The reaction O(g) → O(surface) on otherwise bare NiSi(010) slab (Pnma, with b the smallest lattice parameter) carrying 21.3 O adatoms per nm² (1.13 nm² surface cell) was studied in RPBE//r2SCAN+rVV10 (remark: not checked against measurements; a rebuilt layer, which a real surface needn't reach; the starting surface has a lower form), where its coverage-averaged reaction energy, 0 → this coverage equals -6.30 eV.

oxygen vacancy in amorphous In–Sn–O (In:Sn = 9:1) (electron chemical potential at the CBM, 20 sampled sites that can bind excess electrons) was studied in HSE06 hybrid DFT (remark: a learned potential made the glass; not checked against measurements), where its fraction of sites with thermodynamically stable charge state +2 equals 100 %.

Within PBEsol on HSE06 geometries, an Au-for-Ga substitution in cubic gallium(III) arsenide (charge 0, spin 1, about C3v symmetry, nucleus: As with 4 Ga at 2.45 to 2.47 Å, 6.19 Å from the atom with the most spin, mean of 6 alike) (remark: the ground state is unsure; sensitive to the k-mesh) is found to have a site spin magnetisation (Voronoi-cell integration) of 0.041 electrons.

The band of the rock of CH3 bonded to Si (mixed with the rock of CH3 bonded to Ru and Si; one mode per cell) at the reacting site before the step Cl* + SiMe3* → SiMe3Cl (earlier: SiMe3Cl dissociates at its bond to Cl) on clean Ru(0001) (cell area 1.0 nm²) was studied in rev-vdW-DF2 (remark: not checked against measurements), where its infrared band strength per cell for out-of-plane polarisation equals 0.5 km/mol.

Within a collision-limit estimate on PBE0-D3(BJ), the gas-phase reaction Ba(OMe)2 → Ba(OMe) + OMe (remark: not checked against measurements) is found to have a log₁₀ of the upper-bound high-pressure-limit rate coefficient in s⁻¹ at 200 °C of -23.5, a log₁₀ of the upper-bound high-pressure-limit rate coefficient in s⁻¹ at 300 °C of -16.4 and a log₁₀ of the upper-bound high-pressure-limit rate coefficient in s⁻¹ at 400 °C of -11.5.

a short-circuited CoSi2(001)/Hf0.5Zr0.5O2(001)/CoSi2(001) capacitor with a ferroelectric Pca2_1 film and Si-terminated electrodes (8 cation planes thick, ordered alloy, fluorite-type CoSi2 strained to fit the film, abrupt single-domain model, polarization counted from cubic fluorite, with 1 O added for each outermost cation at its top interface, polarized toward the top interface) was studied in LDA on r2SCAN+rVV10 geometries (remark: not checked against measurements; the electrode is strained by up to 5.1%; an electrode reconstructed), where its change in electron barrier height at the top interface relative to the stoichiometric interface equals -0.32 eV.

the surface reaction Si2H6* → SiH3SiH2* + H* over PtSi(011), Si-terminated, axes b < a < c, with a preadsorbed Si density of 15.8 per nm² (surface cell area 1.58 nm²) was studied in rev-vdW-DF2 (remark: this method missed its lab check on clean surfaces' barriers; the surface itself rearranges; the layer rearranges into a lower form than its reference; an adsorbed state may be short-lived; the search may have missed a lower arrangement of the layer), where its activation energy of the reverse reaction from the separately adsorbed products equals 1.98 eV.

Within DD-r2SCAN, N on O's site in HfO2 in Pca21 (on the O site with 3 Hf neighbours at a mean 2.10 Å, net spin 0 μB at charge +3 and 1 μB at charge +2) (remark: it has rearranged away from the named sites) is found to have a trap level Et − Ev (3+/2+) of 1.78 eV and a trap depth Ec − Et (3+/2+) of 5.09 eV.

A surface Ti atom (bonded to 8 Si, and to Cl and Mo of the adsorbate; level with the adsorbate-free surface's top heavy atom; one of 2 alike) beside intact adsorbed MoCl5 on bare C54-phase TiSi2(001) (0.64 nm⁻² coverage) was studied in PBEsol ΔSCF on r2SCAN+rVV10 geometries (remark: its lab check passed, but had no case like this; the thin slab distorts; the surface is metastable, as it has a lower form; its calibration, in a metal, may not carry over; at best metastable, as a reacted form is lower), where its EB(Ti 2p3/2) (EF = 0, calibrated to one experimental line) equals 453.99 eV.

Al-substituted m-phase HfO2 (P21/c) with an Al cation fraction of 12.5% and a compensating O-vacancy fraction of 3.12% (Hf28Al4O62 SQS supercell, one configuration, matched to the polar phase's (001) plane at 0% biaxial strain, own lowest-energy orientation) was studied in DFT-LDA (remark: not checked against measurements; a more distorted form of the stress-free polar phase is lower), where its energy relative to the polar orthorhombic Pca2_1 film equals -59.8 meV per formula unit.

Ni solute atom at a CSL interface of Rh(111) and Ti(0001) (solute coverage 1 atom per 1.00 nm², 16:13 coincidence cell, 13.9° rotation, Ti strained 1.6% and 1.6%) was studied in RPBE (remark: the same calculation in r2SCAN missed its lab check; an idealized interface, with no sites tried inside the Ti; a lower structure may exist; the conductor would break within itself first), where its ΔW_sep per solute atom (Rice-Wang), solute on the Ti fracture surface, negative for embrittlement equals -0.27 eV.

Within PBEsol on r2SCAN+rVV10 geometries, a wurtzite ZnO(0001) film sandwiched between Ti-terminated TiN(111) electrodes under short-circuit conditions (8 cation layers thick, rock-salt TiN strained to match the film, single domain) (remark: the same calculation in r2SCAN+rVV10 missed its lab check; an interface reacted; sensitive to the k-mesh; carriers spilled into the film in r2SCAN+rVV10, so barriers and fields reflect a pinned band edge, not the interface; includes any change in the interface's bonding) is found to have an n-type SBH difference between polarization states (away from minus toward the electrode) of -0.43 eV.

Within r2SCAN meta-GGA, RuSi in Pm-3m (in shear on (123) along [11-1], other stresses relaxed) is found to have an initial shear modulus of 128 GPa.

the step Al(CH3)3* → Al(CH3)2* + CH3* on the (110) surface of NiAl, Al/Ni-terminated, precovered with 1.2 iPr-dad per nm² (1.64 nm² cell, iPr-dad: 1,4-diisopropyl-1,4-diazabutadiene) was studied in rev-vdW-DF2 (remark: this method missed its lab check on clean surfaces' barriers), where its transition-state energy relative to the adsorbed reactant equals 0.19 eV, its activation energy of the reverse reaction from the separately adsorbed products equals 0.30 eV and its TS energy vs. gas-phase reactant equals -0.84 eV.

Within LC-ωPBE-D3(BJ)/SMD//B3LYP-D4, the aqueous cleavage of the Si-Br bond of Si(SiH3)3-Br (a cluster model of silicon after a halogen's etch) by F⁻ (2 further explicit waters, etchant at 1 mol/L, associative path) (remark: this method missed its lab check; no saddle was found, so a constrained structure stands in for it; in ωB97M-V/SMD it lies below a neighboring minimum, so is no barrier from that side) is found to have a Gibbs energy of activation Δ‡G for TS1 measured from the isolated reactants (formation of the Si-F bond, 25 °C) of 28.5 kJ/mol.

The reaction SiH3Cl(g) → SiH3* + Cl* (dissociative adsorption; SiH3 goes to the Ge rest atom and Cl to the Ge adatom) at an adatom and the nearest rest atom (bare Ge and bare Ge) on clean Ge(111)-(2×2) adatom reconstruction (1.66 nm² surface cell) was studied in r2SCAN+rVV10 (remark: not checked against measurements), where its adsorption energy prior to reaction, negative for binding equals -0.34 eV and its energy change on going from the separated reactants to the product equals -1.02 eV.

Within optB88-vdW//rev-vdW-DF2, the reaction Ni(CH3N(CH3)CH2C(CH3)O)(dmap)* → Ni(dmap)* + CH3N(CH3)CH2C(CH3)O* on Ni(111) (dmap: 1-dimethylamino-2-propoxide) (remark: the same calculation in rev-vdW-DF2 missed its lab check; no saddle was found on the path) is found to have an Ea along the proposed path (from the adsorbed reactant) of 0.57 eV.

the reactant complex of the gas-phase reaction CoCp(CO)2 + Si(OH)(OSiH3)3 → Co(OH)(CO)2 + Si(OSiH3)3(cyclo[CHCHCHCHCH]) (singlet; second reactant: a molecular model of a lone silanol; surface modeled: silica) was studied in PBE0-D3(BJ)//ωB97X-D3(BJ) (remark: not checked against measurements), where its 298 K enthalpy referenced to the isolated reactants equals -34.3 kJ/mol.

the formation of SiH2Cl* and Cl* from SiH2Cl2* on the Co/Si-terminated CoSi(100) slab with CH2CHCH2 preadsorbed at a surface density of 3.4 nm⁻² (surface cell area 1.17 nm²) was studied in harmonic transition-state theory on RPBE//rev-vdW-DF2 (remark: the layer rearranges into a higher form than its reference, and a lower one may exist; an adsorbed state may be short-lived; it may split as it lands; the saddle has no imaginary mode on a rigid slab; the reactant is unbound in this method, so this means little), where its log10 of the forward rate coefficient in s⁻¹ at 200 °C equals 8.8, its log10 of the forward rate coefficient in s⁻¹ at 300 °C equals 9.5 and its log10 of the forward rate coefficient in s⁻¹ at 400 °C equals 9.9.

An Au-for-N substitution in Ta5N6 in P63/mcm was studied in RPBE on r2SCAN geometries (remark: not checked against measurements), where its solution energy of Au relative to bulk Au and N2 equals 4.77 eV.

A freestanding 1.13-nm-thick (112)-oriented thin film of niobium monoarsenide in I41md (asymmetric slab of 10 atomic layers, ordered Cl adlayer of 3.2 atoms/nm² on the Nb-terminated top surface, T = 300 K, transport along [1-10]) was studied in PBEsol on rescaled r2SCAN geometries (remark: not checked against measurements; functionals differ widely on its moments), where its Sharvin conductance per unit width with EF shifted by -0.2 eV equals 1.92 G₀/nm, its Sharvin conductance per unit width with EF shifted by -0.1 eV equals 2.46 G₀/nm, its Sharvin conductance per unit width with EF shifted by +0.1 eV equals 3.02 G₀/nm and its Sharvin conductance per unit width with EF shifted by +0.2 eV equals 3.17 G₀/nm.

A Cl atom (bonded to Hf, and to Zn of the surface; one of 2 alike) of intact adsorbed HfCl4 on bare zinc-blende ZnS(110) (coverage 0.82 per nm²) was studied in HSE06 ΔSCF on r2SCAN+rVV10 geometries (remark: its lab check passed, but had no case like this), where its BE(Cl 2p3/2) relative to E_vac of the surface prior to adsorption (single-line experimental calibration) equals 204.35 eV.

Within r2SCAN meta-GGA, an O atom (bonded to 4 In at 2.07 to 2.33 Å) in amorphous In-Zn oxide (In:Zn = 5:1) (defect-free, quenched sample 7) (remark: such values missed their lab check; a learned potential made the glass) is found to have a C_Q(¹⁷O) of -3.50 MHz and an electric field gradient asymmetry parameter of 0.72.

Within HSE06 hybrid DFT, a Mg-for-Cu substitution in dicopper oxide in Pn-3m (M_tot = 0 μ_B at q = +1, M_tot = 1 μ_B at q = 0) (remark: it has rearranged away from the named sites; such values missed their lab check) is found to have an E_rel (q = +1, from the q = 0 geometry) of 0.17 eV, a Huang–Rhys factor S for relaxation in charge state +1 from the geometry of charge state 0 of 11, an effective phonon energy ħΩ in charge state +1, along the +1/0 configuration coordinate of 13 meV, an E_rel (q = 0, from the q = +1 geometry) of 0.13 eV, a Huang–Rhys factor S for relaxation in charge state 0 from the geometry of charge state +1 of 8.6 and an effective phonon energy ħΩ in charge state 0, along the +1/0 configuration coordinate of 11 meV.